Computed values

clean TiN (100) facet, reaction [C2H3O2]* + Mo(C6H6)2 → [C2H3O2]Mo(C6H6)* + C6H6 at a full inhibitor layer of acetic acid (bound by AcOH → C2H3O2* + ½ H2; 5.6 per nm²), 1.78 nm² surface unit cell, gas-phase pressure of 10 Pa
functional: transition-state theory on rev-vdW-DF2//r2SCAN+rVV10
remark: not checked against measurements; a structure isn't fully relaxed; from a constrained structure, not a true saddle; with estimated vibrations
log10 of the reaction probability at 250 °C: -36.8

ligand exchange between WCl5 and SiH3N(CH3)2 to give W(N(CH3)2)Cl4 and SiH3Cl in the gas phase
functional: transition-state theory with Eckart tunneling on ωB97M-V//ωB97X-D3(BJ)
remark: not checked against measurements; overstated, as the saddle lies below the reactants; strong spin-orbit coupling is left out
log10 per-collision reaction probability (HPL, 100 °C): -6.7
log10 per-collision reaction probability (HPL, 200 °C): -6.8
log10 per-collision reaction probability (HPL, 300 °C): -6.8
log10 per-collision reaction probability (HPL, 400 °C): -6.7

the gas-phase abstraction Pt(MeCp)(CH3)3 + CH3 → Pt(cyclo[C(CH2)CHCHCHCH])(CH3)3 + CH4
functional: transition-state theory with Eckart tunneling on ωB97M-V//ωB97X-D3(BJ)
remark: not checked against measurements
log10 per-collision reaction probability (HPL, 100 °C): -9.3
log10 per-collision reaction probability (HPL, 200 °C): -8.4
log10 per-collision reaction probability (HPL, 300 °C): -7.7
log10 per-collision reaction probability (HPL, 400 °C): -7.2

gas-phase abstraction Cu(iPr-amd) + OH → Cu(CH3CH(CH2)NC(CH3)NCH(CH3)CH3) + H2O, iPr-amd: N,N'-diisopropylacetamidinate
functional: transition-state theory with Eckart tunneling on ωB97M-V//ωB97X-D3(BJ)
remark: not checked against measurements; in ωB97M-V at 300 °C it's limited by collisions, so only an upper bound; overstated, as the saddle lies below the reactants; the pair may be trapped as a complex
log10 per-collision reaction probability (HPL, 100 °C): 0.0
log10 per-collision reaction probability (HPL, 200 °C): 0.0
log10 per-collision reaction probability (HPL, 300 °C): 0.0
log10 per-collision reaction probability (HPL, 400 °C): -0.1

the gas-phase reaction Si(CH3)3(NHSi(CH3)3) + Si(NH2)4 → Si(CH3)3(NH2) + Si(CH3)3(NHSi(NH2)3), second reactant: a molecular model of an amino group; surface modeled: silicon nitride
functional: transition-state theory with Eckart tunneling on ωB97M-V//ωB97X-D3(BJ)
remark: not checked against measurements; part of the path wasn't followed, so the barrier may be higher
log10 per-collision reaction probability (HPL, 100 °C): -25.0
log10 per-collision reaction probability (HPL, 200 °C): -21.4
log10 per-collision reaction probability (HPL, 300 °C): -19.1
log10 per-collision reaction probability (HPL, 400 °C): -17.4

gas-phase abstraction Ir(EtCp)(chd) + H → Ir(cyclo[C(CH2CH2)CHCHCHCH])(chd) + H2, chd: 1,3-cyclohexadiene
functional: transition-state theory with Eckart tunneling on ωB97M-V//ωB97X-D3(BJ)
remark: not checked against measurements
log10 per-collision reaction probability (HPL, 100 °C): -7.7
log10 per-collision reaction probability (HPL, 200 °C): -6.6
log10 per-collision reaction probability (HPL, 300 °C): -5.9
log10 per-collision reaction probability (HPL, 400 °C): -5.4

gas-phase reaction HfCp2Cl2 + HOSiH2OSiH2OH → Hf(OSiH2OSiH2OH)Cp2Cl + HCl, path: proton relay through the neighboring OH; second reactant: a molecular model of a pair of neighbouring silanols; surface modeled: silica
functional: transition-state theory with Eckart tunneling on ωB97M-V//ωB97X-D3(BJ)
remark: not checked against measurements; the direct proton transfer may be lower
log10 per-collision reaction probability (HPL, 100 °C): -10.0
log10 per-collision reaction probability (HPL, 200 °C): -9.6
log10 per-collision reaction probability (HPL, 300 °C): -9.4
log10 per-collision reaction probability (HPL, 400 °C): -9.3

the gas-phase reaction CH3C(O)OH + SiH(NH2)3 → H2 + Si(NH2)3(OC(O)(CH3)), second reactant: a molecular model of a hydride on nitride; surface modeled: silicon nitride
functional: transition-state theory with Eckart tunneling on ωB97M-V//ωB97X-D3(BJ)
remark: not checked against measurements
log10 per-collision reaction probability (HPL, 100 °C): -16.4
log10 per-collision reaction probability (HPL, 200 °C): -14.3
log10 per-collision reaction probability (HPL, 300 °C): -13.0
log10 per-collision reaction probability (HPL, 400 °C): -12.0

the gas-phase silylation HfCl4 + SiH2Cl2 → Hf(SiHCl2)Cl3 + HCl
functional: transition-state theory with Eckart tunneling on ωB97M-V//ωB97X-D3(BJ)
remark: not checked against measurements
log10 per-collision reaction probability (HPL, 100 °C): -32.3
log10 per-collision reaction probability (HPL, 200 °C): -26.5
log10 per-collision reaction probability (HPL, 300 °C): -22.7
log10 per-collision reaction probability (HPL, 400 °C): -20.0

the gas-phase protolysis PtCl2(CO)2 + CH3OH → Pt(CH3O)Cl(CO)2 + HCl
functional: transition-state theory with Eckart tunneling on ωB97M-V//ωB97X-D3(BJ)
remark: this method missed its lab check on rates; one step's saddle wasn't found in DFT
log10 per-collision reaction probability (HPL, 100 °C): -17.6
log10 per-collision reaction probability (HPL, 200 °C): -15.0
log10 per-collision reaction probability (HPL, 300 °C): -13.2
log10 per-collision reaction probability (HPL, 400 °C): -12.0

amorphous WO3 with 4.1 OH per nm² (a model of tungsten's native oxide), reaction O-H* + Mo(NtBu)2(NMe2)2 → O-Mo(NtBu)2(NMe2)* + HNMe2 (Mo(NtBu)2(NMe2)2 = bis(tert-butylimido)bis(dimethylamido)molybdenum), 1.46 nm² cell, gas at 10 Pa
functional: transition-state theory on r2SCAN+rVV10
remark: this method missed its lab check on sticking probabilities; an upper limit; no saddle was found; one patch of a glass that a learned potential made
log10 of the reaction probability at 250 °C: 0.0

amorphous SiO2 with a methylated surface, used as a model of SiOCH, having 2.8 Si-CH3 and 1.4 OH per square nanometer, reaction O-H* + Ta(NtBu)(NMe2)3 → O-Ta(NtBu)(NMe2)2* + HNMe2 (Ta(NtBu)(NMe2)3 = (tert-butylimido)tris(dimethylamido)tantalum), 1.45 nm² surface unit cell, gas-phase pressure of 10 Pa
functional: transition-state theory on optB88-vdW//r2SCAN+rVV10
remark: r2SCAN+rVV10 missed its lab check on sticking probabilities; an upper limit; no saddle was found; one patch of a glass that a learned potential made; the slab may have a lower form
log10 of the reaction probability at 250 °C: 0.0

gas-phase ligand-exchange reaction TaI5 + AlH3 → TaHI4 + AlH2I
functional: transition-state theory with Eckart tunneling on ωB97M-V//ωB97X-D3(BJ)
remark: not checked against measurements; in ωB97M-V at 300 °C it's limited by collisions, so only an upper bound; overstated, as the saddle lies below the reactants
log10 per-collision reaction probability (HPL, 100 °C): 0.0
log10 per-collision reaction probability (HPL, 200 °C): 0.0
log10 per-collision reaction probability (HPL, 300 °C): 0.0
log10 per-collision reaction probability (HPL, 400 °C): 0.0

gas-phase reaction HCl + Si(CH3)(OSiH3)3 → CH4 + SiCl(OSiH3)3, second reactant: a molecular model of a methyl; surface modeled: a low-k organosilicate
functional: transition-state theory with Eckart tunneling on ωB97M-V//ωB97X-D3(BJ)
remark: not checked against measurements
log10 per-collision reaction probability (HPL, 100 °C): -26.8
log10 per-collision reaction probability (HPL, 200 °C): -22.1
log10 per-collision reaction probability (HPL, 300 °C): -19.0
log10 per-collision reaction probability (HPL, 400 °C): -16.8

gas-phase ligand exchange MoH2Cp2 + AlH3 → MoH3Cp + AlH2Cp
functional: transition-state theory with Eckart tunneling on ωB97M-V//ωB97X-D3(BJ)
remark: not checked against measurements; in ωB97M-V at 300 °C it's limited by the products' separation, so only an upper bound; needs a change of spin, so may be far slower
log10 of the per-collision reaction probability at 100 °C for the triplet pathway in the high-pressure limit: -28.5
log10 of the per-collision reaction probability at 200 °C for the triplet pathway in the high-pressure limit: -21.5
log10 of the per-collision reaction probability at 300 °C for the triplet pathway in the high-pressure limit: -17.0
log10 of the per-collision reaction probability at 400 °C for the triplet pathway in the high-pressure limit: -13.8

gas-phase reaction between NbI5 and CH3 yielding NbI4 and CH3I by abstraction
functional: transition-state theory with Eckart tunneling on ωB97M-V//ωB97X-D3(BJ)
remark: not checked against measurements; overstated, as the saddle lies below the reactants
log10 per-collision reaction probability (HPL, 100 °C): -3.0
log10 per-collision reaction probability (HPL, 200 °C): -2.9
log10 per-collision reaction probability (HPL, 300 °C): -2.9
log10 per-collision reaction probability (HPL, 400 °C): -2.9

oxidative addition reaction [Ru(tmm)(CO)2] + NH3 → [RuH(NH2)(tmm)(CO)2] in the gas phase, tmm: trimethylenemethane
functional: transition-state theory with Eckart tunneling on ωB97M-V//ωB97X-D3(BJ)
remark: this method missed its lab check on rates; may be far slower at low pressure; the pair may be trapped as a complex
log10 per-collision reaction probability (HPL, 100 °C): -18.4
log10 per-collision reaction probability (HPL, 200 °C): -15.4
log10 per-collision reaction probability (HPL, 300 °C): -13.5
log10 per-collision reaction probability (HPL, 400 °C): -12.1

clean (110) facet of Mo, reaction InMe3 → InMe2* + Me* (InMe3 = trimethylindium) at a full inhibitor layer of aniline (bound by aniline → C6H6N* + ½ H2; 2.6 per nm²), less one molecule per cell,, 1.54 nm² surface unit cell, gas-phase pressure of 10 Pa
functional: transition-state theory on rev-vdW-DF2//r2SCAN+rVV10
remark: not checked against measurements; an upper limit; with estimated vibrations
log10 of the reaction probability at 250 °C: 0.0

the gas-phase abstraction AlCl3 + CH3 → AlCl2 + CH3Cl
functional: transition-state theory with Eckart tunneling on ωB97M-V//ωB97X-D3(BJ)
log10 per-collision reaction probability (HPL, 100 °C): -22.1
log10 per-collision reaction probability (HPL, 200 °C): -18.2
log10 per-collision reaction probability (HPL, 300 °C): -15.6
log10 per-collision reaction probability (HPL, 400 °C): -13.8

protonolysis channel of the gas-phase NbF5 + CH3CH(CH3)OH reaction leading to Nb(CH3CH(CH3)O)F4 + HF
functional: transition-state theory with Eckart tunneling on ωB97M-V//ωB97X-D3(BJ)
remark: this method missed its lab check on rates; overstated, as the saddle lies below the reactants
log10 per-collision reaction probability (HPL, 100 °C): -4.6
log10 per-collision reaction probability (HPL, 200 °C): -4.9
log10 per-collision reaction probability (HPL, 300 °C): -5.0
log10 per-collision reaction probability (HPL, 400 °C): -5.1

gas-phase protolysis Ru(EtCp)2 + HCOOH → Ru(EtCp)(HCOO) + EtCpH, EtCpH: 1-ethylcyclopentadiene
functional: transition-state theory with Eckart tunneling on ωB97M-V//ωB97X-D3(BJ)
remark: this method missed its lab check on rates
log10 per-collision reaction probability (HPL, 100 °C): -30.0
log10 per-collision reaction probability (HPL, 200 °C): -24.8
log10 per-collision reaction probability (HPL, 300 °C): -21.4
log10 per-collision reaction probability (HPL, 400 °C): -18.9

reaction of RuOF4 with HCl to form RuOClF3 and HF in the gas phase
functional: transition-state theory with Eckart tunneling on ωB97M-V//ωB97X-D3(BJ)
remark: this method missed its lab check on rates; part of the path wasn't followed, so the barrier may be higher
log10 per-collision reaction probability (HPL, 100 °C): -9.9
log10 per-collision reaction probability (HPL, 200 °C): -8.6
log10 per-collision reaction probability (HPL, 300 °C): -7.7
log10 per-collision reaction probability (HPL, 400 °C): -7.1

amorphous Si3N4 with 4.3 NH2 and 4.3 NH per nm², reaction N-H* + Hf(OiPr)4 → N-Hf(OiPr)3* + iPrOH (Hf(OiPr)4 = tetraisopropoxohafnium) at a full inhibitor layer of acetylacetone (enol) (bound by Hacac + NH2* → C5H7O2* + NH3; 3.4 per nm²), 1.16 nm² cell, gas at 10 Pa
functional: transition-state theory on HSE06-D3(BJ)//r2SCAN+rVV10
remark: not checked against measurements; from a constrained structure, not a true saddle; its edge-sharing tetrahedra may be unusually reactive; one patch of a glass that a learned potential made; the slab has a lower form; with estimated vibrations
log10 of the reaction probability at 250 °C: -53.2

gas-phase reaction MoOF4 + Si(OH)(OSiH3)3 → MoO(OSi(OSiH3)3)F3 + HF, second reactant: a molecular model of a lone silanol; surface modeled: silica
functional: transition-state theory with Eckart tunneling on ωB97M-V//ωB97X-D3(BJ)
remark: not checked against measurements
log10 per-collision reaction probability (HPL, 100 °C): -8.3
log10 per-collision reaction probability (HPL, 200 °C): -8.1
log10 per-collision reaction probability (HPL, 300 °C): -7.9
log10 per-collision reaction probability (HPL, 400 °C): -7.8

reaction of HfCl4 with CH3OH to form Hf(CH3O)Cl3 and HCl in the gas phase
functional: transition-state theory with Eckart tunneling on ωB97M-V//ωB97X-D3(BJ)
remark: this method missed its lab check on rates
log10 per-collision reaction probability (HPL, 100 °C): -4.4
log10 per-collision reaction probability (HPL, 200 °C): -4.5
log10 per-collision reaction probability (HPL, 300 °C): -4.5
log10 per-collision reaction probability (HPL, 400 °C): -4.4

gas-phase ligand-exchange reaction Nb(CH3O)5 + SiH2Cl2 → Nb(CH3O)4Cl + SiH2ClOCH3
functional: transition-state theory with Eckart tunneling on ωB97M-V//ωB97X-D3(BJ)
remark: not checked against measurements; a lower saddle may exist; overstated, as the saddle lies below the reactants
log10 per-collision reaction probability (HPL, 100 °C): -4.6
log10 per-collision reaction probability (HPL, 200 °C): -5.1
log10 per-collision reaction probability (HPL, 300 °C): -5.4
log10 per-collision reaction probability (HPL, 400 °C): -5.6

gas-phase ligand exchange Rh(Me-amd)(CO)2 + BH3 → RhH(CO)2 + BH2N(C(CH3)(NCH3))(CH3), Me-amd: N,N'-dimethylacetamidinate
functional: transition-state theory with Eckart tunneling on ωB97M-V//ωB97X-D3(BJ)
remark: not checked against measurements; in ωB97M-V at 300 °C it's limited by collisions, so only an upper bound; overstated, as the saddle lies below the reactants; the pair may be trapped as a complex
log10 per-collision reaction probability (HPL, 100 °C): 0.0
log10 per-collision reaction probability (HPL, 200 °C): 0.0
log10 per-collision reaction probability (HPL, 300 °C): 0.0
log10 per-collision reaction probability (HPL, 400 °C): 0.0

the gas-phase ligand exchange MoH2Cp2 + Al(CH3)2Cl → MoHCp2Cl + AlH(CH3)2
functional: transition-state theory with Eckart tunneling on ωB97M-V//ωB97X-D3(BJ)
remark: not checked against measurements
log10 per-collision reaction probability (HPL, 100 °C): -19.3
log10 per-collision reaction probability (HPL, 200 °C): -16.6
log10 per-collision reaction probability (HPL, 300 °C): -14.8
log10 per-collision reaction probability (HPL, 400 °C): -13.5

the gas-phase silylation Nb(CH3O)5 + SiH4 → Nb(CH3O)4(SiH3) + CH3OH
functional: transition-state theory with Eckart tunneling on ωB97M-V//ωB97X-D3(BJ)
remark: not checked against measurements
log10 per-collision reaction probability (HPL, 100 °C): -22.8
log10 per-collision reaction probability (HPL, 200 °C): -18.9
log10 per-collision reaction probability (HPL, 300 °C): -16.3
log10 per-collision reaction probability (HPL, 400 °C): -14.5

gas-phase ligand-exchange reaction TiF4 + Zn(C2H5)2 → Ti(C2H5)F3 + Zn(C2H5)F
functional: transition-state theory with Eckart tunneling on ωB97M-V//ωB97X-D3(BJ)
remark: not checked against measurements
log10 per-collision reaction probability (HPL, 100 °C): -8.3
log10 per-collision reaction probability (HPL, 200 °C): -7.7
log10 per-collision reaction probability (HPL, 300 °C): -7.3
log10 per-collision reaction probability (HPL, 400 °C): -7.1

Cu2O(100) with a bridging OH density of 5.6 nm⁻², as a model of the native oxide on Cu, reaction Ru(PhEt)(Et-chd) → Ru(PhEt)* + Et-chd (Ru(PhEt)(Et-chd) = (1-ethyl-1,4-cyclohexadiene)(ethylbenzene)ruthenium), 1.43 nm² surface unit cell, gas-phase pressure of 10 Pa
functional: transition-state theory on optB88-vdW//r2SCAN+rVV10
remark: r2SCAN+rVV10 missed its lab check on sticking probabilities; a higher saddle may lie on the way; a lower path may exist; with estimated vibrations
log10 of the reaction probability at 250 °C: -18.2

gas-phase reaction HfCpCl3 + cyclo[OSiH2OSiH2] → Hf(OSiH2OSiH2(cyclo[CHCHCHCHCH]))Cl3, second reactant: a molecular model of a siloxane ring of two Si; surface modeled: silica
functional: transition-state theory with Eckart tunneling on ωB97M-V//ωB97X-D3(BJ)
remark: not checked against measurements
log10 per-collision reaction probability (HPL, 100 °C): -15.8
log10 per-collision reaction probability (HPL, 200 °C): -13.7
log10 per-collision reaction probability (HPL, 300 °C): -12.4
log10 per-collision reaction probability (HPL, 400 °C): -11.4